Computed values

[r2SCAN meta-GGA] RhSi (Pnma), Ge on Rh's site: partial charge on germanium from Bader analysis = 0.04 e, μ(Ge) = 0 μB, V_rel = 5.3 Å³, minimum Ge-Si distance = 2.53 angstrom, minimum Ge-Rh distance = 2.75 angstrom
[r2SCAN ΔSCF on r2SCAN+rVV10 geometries] α-cristobalite SiO2(101) surface with 4.9 single silanol groups per nm², V atom (in ClHO2V; bonded to 2 O and Cl, and to O of the surface) of the adsorbed product of the step O-VOCl2* + H2O → O-VOCl(OH)* + HCl (earlier: VOCl3 binds at O-H and loses Cl as HCl), coverage 0.61 per nm² (remark: not checked against measurements; the product may have lower forms; less sure for a transition metal in a compound): initial-state V 2p3/2 core-level shift vs. V bonded to O and 3 Cl in gas-phase VOCl3 = -0.40 eV
[HSE06 hybrid DFT] α-Al2O3 (R-3c), (Ge_Al + C_O) complex, charge 0, spin 1/2, about C1 symmetry, nucleus: C with 1 Ge at 1.83 Å and 3 Al at 1.91 to 2.03 Å, part of the defect and with the most spin: ¹³C hyperfine tensor eigenvalue with the smallest absolute value = -21.5 MHz, principal ¹³C hyperfine coupling constant of intermediate magnitude = -22.2 MHz, principal ¹³C hyperfine coupling constant of largest magnitude = 179 MHz, part of the ¹³C hyperfine constant a_iso due to core-electron spin polarization = -75.1 MHz
[HSE06 hybrid DFT] cubic Y2O3, (V_O + N_O) complex, charge 0, spin 1/2, about C1 symmetry: N↑ − N↓ summed over all N atoms = 0.03 electrons, N↑ − N↓ summed over all O atoms = 0.23 electrons, N↑ − N↓ summed over all Y atoms = 0.73 electrons
[HSE06 + transition-state theory with a kT/h prefactor] an O vacancy near the interface of HfO2 on Ge(001), 1.2 Å into the amorphous HfO2 from interface 1, the upper (001) face of Ge against HfO2, total charge +1, reaction: H in the O vacancy → the vacancy + H on a nearby anion (remark: one path at one site in one model; not checked against measurements): log10(k_forward [s⁻¹]), ZPE included, at 125 °C = 10.0, log10(k_forward [s⁻¹]), ZPE included, at 400 °C = 11.4
[vdW-DF2] Ru(EtCp)2 adsorbed on bare Ru(0001), coverage 0.99 per nm², reacted: its Ru on 3 Ru, 4 of its C on 1 Ru, 1 of its H on 1 Ru, rearranged, and in the adsorbate 4 Ru-C and 1 C-H bonds opened and 1 Ru-H bond formed (remark: the same calculation in r2SCAN+rVV10 missed its lab check; other products may be lower): energy change on reactive adsorption of the gas-phase molecule (negative if exothermic) = -1.98 eV
[HSE06 hybrid DFT] monoclinic HfO2, (H_i + Y_Hf) complex, net spin 1 μB at charge -1 and 0 μB at charge -2, in a metastable form at charge -1 (remark: one charge is never the lowest (negative U); the pair isn't bound at some charges; the host also self-traps holes; such barriers missed their lab check, and real ones can be far lower): ΔEb for h⁺ capture (Marcus), initial charge state -2 = 0.12 eV
[r2SCAN meta-GGA] Cu substituting for Ni at the Σ5 (210)[001] symmetric tilt grain boundary in CsCl-type NiAl, substituting for Ni 2.7 Å from the boundary plane, one solute atom per 0.73 nm² (remark: not checked against measurements): ΔE_seg from a substitutional site in bulk NiAl (negative = attractive) = -0.05 eV
[TASK on r2SCAN geometries] cubic In2O3 (space group Ia-3) in which Bi replaces 1.56% of the In atoms (4.8×10²⁰ cm⁻³), periodic array of neutral dopants, site beside 6 O, at the undoped r2SCAN lattice, site symmetry -3, no spin-orbit coupling (remark: not checked against measurements; another form is close in energy, and other methods may prefer it): rms electron–defect scattering matrix element of the dopant multiplied by supercell volume Ω, for q = 0.54 Å⁻¹ at 0.99 eV from the conduction band edge = 160 eV Å³
[RPBE//rev-vdW-DF2] elementary step *SiI2CH3 → *SiICH3 + *I over Sc/Si-terminated ScSi(010) (lattice parameters ordered c < a < b) (remark: further bonds break past the saddle; the top lies below the separated reactants or products): activation energy from the adsorbed reactant = 0.04 eV
[r2SCAN+rVV10 with HSE06 band edges] 3R-MoS2 (R3m), Ag on Mo's site (remark: less sure for a partly filled d or f shell): acceptor level (0/1-) above Ev = 0.58 eV, acceptor level (0/1-) below Ec = 0.85 eV
[r2SCAN+rVV10] 4-atom Fe cluster on the Co(0001) surface, unreacted with the surface (remark: this method missed its lab check): energy of the heaped or upright form relative to the flat-lying form = 1.62 eV
[GGA-PBEsol] B1 ZrN, (V_Zr + Sn_Zr) complex, in the lowest form on its migration path (remark: a rival form or path lies close; not checked against measurements): V_rel = -0.8 Å³
[PBE0-D3(BJ)/SMD//B3LYP-D4 with no outer waters] aqueous conversion of [Ce(HSO4)(H2O)8]³⁺ (tricapped trigonal prismatic, singlet, ligand bound by 1 sulfuryl O, protonated at sulfuryl O) to [Ce(HSO4)(H2O)7]³⁺ (square antiprismatic, singlet, ligand bound by 1 sulfuryl O, protonated at sulfuryl O), balanced by liquid water; ligand, in any protonation state: sulfate (remark: not checked against measurements): standard Gibbs energy change (ΔG°, 25 °C) = -15.1 kJ mol⁻¹
[r2SCAN on HSE06 geometries] diamond cubic Si (Fd-3m), Au on Si's site next to interstitial vanadium (V, which isn't a vacancy), charge 0, spin 1, about C3v symmetry, nucleus: Si with 3 Si at 2.32 to 2.33 Å and 1 Au at 2.34 Å, 4.92 Å from the atom with the most spin (remark: the isotropic part lacks core polarization): ²⁹Si isotropic hf coupling (Axx + Ayy + Azz)/3 = 13.5 MHz, A_dip(²⁹Si) (A∥ = A_iso + 2A_dip) = 5.98 MHz
[r2SCAN+rVV10//rev-vdW-DF2] Ir(Me-amd)(CO)2 adsorbed on Ir(111) precovered with 23.6 B per nm², 1.61 nm² cell, Me-amd: N,N'-dimethylacetamidinate (remark: the same calculation in rev-vdW-DF2 missed its lab check on clean surfaces; the surface itself rearranges; the layer rearranges into a higher form than its reference, and a lower one may exist; the search may have missed a lower arrangement of the layer): chemisorption or physisorption energy (negative if bound) = -3.48 eV, E_ads − E_ads(clean surface), positive if weaker = 0.47 eV